Computed values

Crystal & Space group & System & Functional & Remark & Result \\
\hline
RuAl(110)/Pca2_1-Hf₀.₅Zr₀.₅O₂(001)/RuAl(110) heterostructure under short-circuit boundary conditions & - & 8 cation planes thick, ordered alloy, CsCl-type RuAl strained to fit the film, abrupt single-domain model, polarization counted from cubic fluorite, with 1/2 O removed and 1/2 F added for each outermost cation at its top interface, polarized away from the top interface & RPBE on r2SCAN+rVV10 geometries & not checked against measurements; includes any change in the interface's reconstruction & energy change from the stoichiometric interface (relative to O2 and F2 at 0 K, uncorrected) 0.10 eV per O replaced \\
bare Si(100) p(2x2) slab with tilted dimers & - & one impact of a neutral 25 eV N atom, incident along the normal, on a line that passes 1.79 Å from Si at the top and 0.84 Å from Si 1.4 Å below the top, slab at 0 K, depths below the host's highest atom, negative above it & r2SCAN molecular dynamics & one trajectory, not a mean & projectile–nearest-atom separation at 0.5 fs 3.46 Å; projectile–nearest-atom separation at 3.9 fs 2.94 Å; projectile–nearest-atom separation at 7.3 fs 2.46 Å; projectile–nearest-atom separation at 10.6 fs 2.07 Å; projectile–nearest-atom separation at 13.9 fs 1.78 Å; projectile–nearest-atom separation at 17.1 fs 1.49 Å \\
SiH₂Cl₂* → SiH₂Cl* + Cl* on NiSi(111), Ni/Si termination, 1.9 OCH(CH3)CH2NMe2 per nm² precoverage & - & 1.54 nm² cell, dmap: 1-dimethylamino-2-propoxide & harmonic transition-state theory on optB88-vdW//rev-vdW-DF2 & the same calculation in rev-vdW-DF2 missed its lab check on clean surfaces' barriers; an adsorbed state may be short-lived; only a state on top of the layer, and a chemisorbed one may have been missed; the layer has a lower arrangement that the search missed; the barrier may be too high, as the path starts above the reactants' lowest state; only an estimate, as no saddle converged & log10 of the forward rate constant in s⁻¹ at 200 °C 6.0; log10 of the forward rate constant in s⁻¹ at 300 °C 7.0; log10 of the forward rate constant in s⁻¹ at 400 °C 7.7 \\
rock-salt MgO & - & nearest-neighbor B_Mg–V_Mg pair, charge -1, atom: O with 1 B at 1.46 Å and 4 Mg at 2.11 to 2.27 Å, 1.5 Å from the defect & PBEsol ΔSCF on r2SCAN geometries & such values missed their lab check & O 1s core-electron binding energy shift (ΔCEBE) relative to the pristine lattice 1.15 eV \\
polar orthorhombic (Pca21) HfO2 with Y on 6.25% of the cation sites and Mo on 3.12% of the cation sites & - & stress-free, one quasi-random Hf29Y2MoO64 cell, single domain, axis 1 the long one and 3 along the polarization as counted from fluorite & r²SCAN & not checked against measurements & elastic stiffness constant C44 92 GPa; elastic stiffness constant C55 84 GPa; elastic stiffness constant C66 126 GPa \\
SiGe (F-43m) with Mg replacing 3.12% of the Ge atoms (7.3×10²⁰ cm⁻³) & - & ordered alloy, periodic array of neutral dopants, at the undoped r2SCAN lattice, no spin-orbit coupling & TASK on r2SCAN geometries & not checked against measurements; its carriers are neither clearly free nor bound; the valence band edge is ill-defined & calculated mean energy of the minority-spin in-gap impurity band above the valence band maximum 0.11 eV; calculated lower edge of the minority-spin impurity band in the gap relative to the VBM -0.03 eV; calculated minority-spin in-gap impurity band maximum above the valence band edge 0.39 eV; percentage occupancy of the spin-down (minority) impurity band in the gap 23 %; fraction of the minority-spin in-gap impurity band localized on Mg 4 %; degree of localisation of the minority-spin in-gap impurity band on the atoms neighbouring Mg 29 % \\
isolated Co(ads) at step B (triangular microfacet) of Zr(0001) & - & - & transition-state theory on r2SCAN+rVV10 with PBEsol's prefactor & this method missed its lab check on barriers; functionals disagree on its spin; the slab's magnetism may be an artefact; only a scale, as the barrier is under 3 kT & rate constant k(250 °C) per path for terrace hops 2.4e+11 s⁻¹; rate constant k(400 °C) per path for terrace hops 4.6e+11 s⁻¹ \\
β-ZrF₄(100) decorated with a single ZrF₄ unit & - & reaction Zr(dmae)* + F* + Hdmae(g) → Zr(dmae)2* + HF(g) (dmae = 2-dimethylaminoethoxide) at the added Zr atom (originally bonded to 6 F), 1.54 nm² cell & r2SCAN+rVV10 & not checked against measurements & reaction energy ΔE for taking up the ligand -0.65 eV \\
amorphous In-Ga-Zn-O (In:Ga:Zn = 1:4:1) & - & In atom (bonded to 6 O; 3.57 Å from the defect) at an O vacancy holding one H (charge +1; as H on metal; the missing O was bonded to 1 In and 2 Ga; nearest metals Ga at 2.0 Å, In at 2.1 Å, Ga at 2.2 Å, Ga at 3.1 Å and In at 3.6 Å) & HSE06 on r2SCAN geometries & such values missed their lab check, which had only other elements; a learned potential made the glass & indium-115 quadrupolar coupling C_Q 140 MHz \\
glassy ZnSnO₃ & - & reaction Zn-O + HF → Zn-F + H-O of one molecule with one Zn-O bond, at one 2.09 Å bond picked as typical, with the attacked Zn bonded to 5 O, and the leaving O to 2 Sn and 1 Zn at angles of 97° and 122° to the bond, in the product & r2SCAN+rVV10 & a learned potential made the glass; other bonds change too; the molecule falls apart with no barrier; the attacked bond doesn't fully break & Bader charge on Zn at the site of attack 1.32 e; Bader charge q(O) of the leaving atom -1.32 e; atoms-in-molecules (AIM) net charge of the molecule's fluorine -0.80 e; net atomic charge of the transferred H from Bader analysis 0.68 e \\
gas-phase ligand exchange SiH3N(CH3)2 + SiH(CH3)3 → SiH4 + Si(CH3)3(N(CH3)2) & - & - & PW6B95-D3(BJ)//ωB97X-D3(BJ) & not checked against measurements & reaction enthalpy ΔHr (298 K) -10.6 kJ/mol \\
adsorbate-free Cu(111) & - & reaction OH* → O* + H* (ligand's decomposition on a metal; following H2O → OH* + H), 0.88 nm² cell & transition-state theory on rev-vdW-DF2//r2SCAN+rVV10 & not checked against measurements & base-10 logarithm of the barrier-crossing rate constant in s⁻¹ at 100 °C -6.6; base-10 logarithm of the barrier-crossing rate constant in s⁻¹ at 200 °C -2.5; base-10 logarithm of the barrier-crossing rate constant in s⁻¹ at 300 °C 0.2; base-10 logarithm of the barrier-crossing rate constant in s⁻¹ at 400 °C 2.1 \\
monoclinic ZrO₂ & - & nearest-neighbor Ga_Zr–V_O pair, in its lowest form at each charge & HSE06 & the supercell may bias an open shell's anisotropy; not checked against measurements & thermodynamic transition level ε(+2/+1) relative to the valence band maximum at a hydrostatic volumetric strain of -1.5% 0.451 eV; thermodynamic transition level ε(+2/+1) relative to the valence band maximum at a hydrostatic volumetric strain of +1.5% 0.525 eV; (+2/+1) charge transition level above the VBM at -2% biaxial strain in the (001) plane 0.424 eV; (+2/+1) charge transition level above the VBM at +2% biaxial strain in the (001) plane 0.600 eV; thermodynamic transition level ε(+2/+1) relative to the valence band maximum, uniaxial stress along [100] giving -1% strain 0.478 eV; thermodynamic transition level ε(+2/+1) relative to the valence band maximum, uniaxial stress along [100] giving +1% strain 0.480 eV \\
wurtzite AlN & P63mc & Na on Al's site, charge +1, spin 3/2, about C3v symmetry, nucleus: Al with 4 N at 1.86 to 1.90 Å, 3.22 Å from the atom with the most spin, mean of 3 alike & r2SCAN on HSE06 geometries & - & ²⁷Al CQ -2.73 MHz; site spin magnetisation (Voronoi-cell integration) -0.002 electrons \\
amorphous oxide of In and Zn in the atomic ratio 5:1 & - & In atom (bonded to 6 O; 3.67 Å from the defect) at an O vacancy (charge +2; the missing O was bonded to 3 In; nearest metals In at 2.3 Å, In at 2.5 Å, In at 3.2 Å, In at 3.6 Å and In at 3.7 Å) & r²SCAN & not checked against measurements; a learned potential made the glass; includes a lasting rearrangement of the glass; without the cell's charged background, about 0.2 eV higher per unit of positive charge; with the core hole its sign may differ & initial-state ΔBE(In 1s) vs. the In mean in the defect-free film 0.24 eV; In 1s BE shift (initial state only, same atom, defective minus pristine) -0.03 eV \\
reaction Ni(Me-amd)* → Ni* + Me-amd* on Si-terminated NiSi2(111) precovered with 5.2 CH3 per nm² & - & 1.15 nm² cell, Me-amd: N,N'-dimethylacetamidinate & harmonic transition-state theory on optB88-vdW//rev-vdW-DF2 & the same calculation in rev-vdW-DF2 missed its lab check on clean surfaces' barriers; the barrier may be too high, as the path starts above the reactants' lowest state; the saddle has no imaginary mode on a rigid slab & log10 of the forward rate constant in s⁻¹ at 200 °C -1.9; log10 of the forward rate constant in s⁻¹ at 300 °C 0.7; log10 of the forward rate constant in s⁻¹ at 400 °C 2.5; log10 of the reverse rate constant in s⁻¹ at 300 °C, per site at unit coverages 3.2 \\
the reaction Ir(cyclo[CCHCHCHCH])* → Ir* + cyclo[CCHCHCHCH]* on Si-terminated IrSi(011) (axes b < a < c) precovered with 15.3 Si per nm² & - & 1.57 nm² cell & optB88-vdW//rev-vdW-DF2 & this method puts whole depositions too far uphill; an adsorbed state may be short-lived; the surface itself rearranges; the layer is metastable & reaction energy at infinite separation of the adsorbed species -0.53 eV \\
the third intermediate in the aqueous cleavage of the Si-O bond of Si(OH)F2-OSiH3 (a cluster model of SiO2) by acid hydrolysis with H3O⁺ & - & 6 further explicit waters, etchant at 1 mol/L, associative path; at this point: adduct & ωB97M-V/SMD//B3LYP-D4 & - & Si-O WBO (bond to leaving group) 0.36; IAO charge on the central Si atom 1.98 e; leaving-oxygen IAO charge -0.85 e \\
amorphous SiO₂ with 4.1 OH/nm² & - & band of the N-C stretch of CH2 bonded to C and N (mixed with the N-C stretch of CH3 bonded to N; one mode per cell) at the reacting site before the step O-H* + (O)2Hf(NEtMe)2* → (O)3Hf(NEtMe)* + HNEtMe (earlier: Hf(NEtMe)4 binds at O-H and loses NEtMe as HNEtMe, then the grafted group loses NEtMe as HNEtMe to another O-H), 1.5 nm² cell & rev-vdW-DF2 & one small patch, and a learned potential made the glass & mean bond length ⟨r⟩ of the stretching bonds 1.470 Å \\
luzonite Ga3AlAs4 & P-43m & P on Ga's site, an ordered alloy & r2SCAN with HSE06 band edges & a charge may not be stable & lowest stable charge state -1 e \\
shorted metal-ferroelectric-metal structure of Pca2_1 Hf₀.₅Zr₀.₅O₂(001) with Ti-terminated TiN(111) as top and bottom electrodes & - & 8 cation planes thick, ordered alloy, rock-salt TiN strained to fit the film, abrupt single-domain model, polarization counted from cubic fluorite, with Ta in place of all the outermost cations and 1/2 O added for each outermost cation at its top interface, polarized away from the top interface & HSE06 band edges on the r2SCAN+rVV10 line-up & this method missed its lab check; the film became distorted at an interface & electron barrier height for polarization directed away from the interface 1.73 eV; φBn at the interface where P points from the film into the electrode 0.79 eV; hole Schottky barrier height with polarization pointing away from the interface 4.00 eV; hole Schottky barrier height with polarization pointing toward the interface 4.94 eV \\
perovskite CaTiO3 with 1 Sr for Ca and 1 Hf for Ti in 8 formula units & - & one quasi-random cell, stress-free, space group P1, pseudocubic axes a ≤ b ≤ c & r2SCAN+rVV10 & this method missed its lab check; the perovskite cell's tilts and polarity may come from its cation order; the cell is polar, so this may be a frozen ferroelectric's response & soft-mode frequency ωs in the a direction 49 cm-1; soft-mode frequency along the b axis 105 cm-1; frequency of the c-polarised soft phonon 105 cm-1; relative weight of the soft mode in the phonon part of the permittivity (E ∥ a) 0.61; relative contribution of the soft mode to the lattice dielectric constant along b 0.34; fractional soft-mode contribution to ε_ion along c 0.20 \\
the aqueous oxidation of the Ge-Ge bond of GeH(GeH3)(OH)-GeH3 (a cluster model of germanium) by H2O2 with HCl & - & 3 further explicit waters, etchant at 1 mol/L, its parts already together, multistep oxidation & LC-ωPBE-D3(BJ)/SMD//B3LYP-D4 & this method missed its lab check; in ωB97M-V/SMD it lies below a neighboring minimum, so is no barrier from that side & Gibbs free energy change from the isolated reactants to the second transition state (hydrogen transfer) at 25 °C 26.9 kJ/mol \\
α-GaN & - & nearest-neighbor Li_Ga–Fᵢ pair, net spin 0 μB at charge +1 and 1 μB at charge 0 & DD-r2SCAN & the same atoms are lower as another defect; the spin is unsure; may be a broken-symmetry spin state & mass-weighted atomic displacement between the relaxed +1 and 0 charge states 2.80 amu^½ Å; largest atom displacement on changing charge state, +1/0 0.43 Å \\